Simulation summary

formula; symmetry; case; functional; remark; result
monoclinic KCoPO₄·H₂O; Pc, monoclinic; -; r²SCAN+U; -; magnetization M 0.00 μB per atom
orthorhombic Fe₃Pd₂Pt intermetallic; Cmmm, orthorhombic; -; r2SCAN meta-GGA; -; theoretical E_gap 0.00 eV
orthorhombic indium titanium nitride (InTiN₂); Pna2₁, orthorhombic; -; r2SCAN meta-GGA; -; magnetization M 0.00 μB per atom
monoclinic copper oxide (CuO); C2/c, monoclinic; -; r²SCAN+U+rVV10; not an altermagnet; "current spin polarization along the optimal direction 0.00 %; maximum altermagnetic spin splitting 0.00 eV; mean altermagnetic band splitting 0.000 eV"
MnIr4Ga; P-6m2; -; r2SCAN meta-GGA; -; "magnetisation with non-collinear order allowed 0.00 T; energy gain of the most stable spin configuration, collinear or otherwise, over ferromagnetic alignment 206 meV per magnetic atom"
monoclinic calcium iron oxide (Ca₅Fe₆O₁₄); Cm, monoclinic; (110) face; r2SCAN meta-GGA; may be polar; surface formation energy 1.04 J/m^2
tetragonal CrIr₂ intermetallic; I4/mmm, tetragonal; -; r2SCAN meta-GGA; -; "largest atom-resolved magnetic moment 2.47 μ_B; μ_0M_s 0.00 T; Fermi-level spin polarization magnitude 0.00 %; ferromagnetic stabilization energy relative to the lowest competing magnetic order -231.7 meV per magnetic atom"
trigonal TiHfLa₃LiO₉; P3c1, trigonal; -; r2SCAN meta-GGA; -; magnetization M 0.00 μB per atom
WFeB; Pnma; -; r2SCAN meta-GGA; -; "shear modulus G 176.9 GPa; elastic modulus 440 GPa"
K3Na2Sr3Nb4Mo4O24; C2; -; r2SCAN meta-GGA; -; cell volume per atom 12.5 Å³ per atom
Ge2WO5; Cc; -; r2SCAN meta-GGA; -; magnetization M 0.00 μB per atom
orthorhombic Sc₆MnNi intermetallic; Pnma, orthorhombic; -; r2SCAN meta-GGA; -; "largest atom-resolved magnetic moment 3.40 μ_B; μ_0M_s 0.00 T; Fermi-level spin polarization magnitude 19 %; ferromagnetic stabilization energy relative to the lowest competing magnetic order 20 meV per magnetic atom"
hexagonal BN; P6₃mc, hexagonal; -; G₀W₀@r²SCAN; -; "theoretical minimum direct band gap (G0W0+SOC) 10.20 eV; theoretical direct QP gap minus fundamental QP gap (G_0W_0, SOC included) 2.29 eV"
BaAl(BO3)F2; P63/m; -; diffusion Monte Carlo on cohesion (with LDA's fixed nodes); -; cohesive energy E_coh from diffusion quantum Monte Carlo 6.15 eV per atom
rhombohedral manganese iron oxide (MnFeO₃); R3, rhombohedral; -; r2SCAN meta-GGA; -; "largest atom-resolved magnetic moment 3.84 μ_B; μ_0M_s 0.24 T; ferromagnetic stabilization energy relative to the lowest competing magnetic order -224 meV per magnetic atom"
tetragonal barium tin molybdenum nitride (Ba₂SnMo₂N₄); I4/mmm, tetragonal; -; r2SCAN meta-GGA; -; "largest atom-resolved magnetic moment 0.37 μ_B; μ_0M_s 0.12 T; Fermi-level spin polarization magnitude 10 %; ferromagnetic stabilization energy relative to the lowest competing magnetic order 6 meV per magnetic atom"